| crystal | symmetry | case | method | calculated band gap [eV] |
|---|---|---|---|---|
| Sr2ScTaO6 | C2/c | +1.5% isotropic strain within the (001) plane | PBE0 | 5.8 |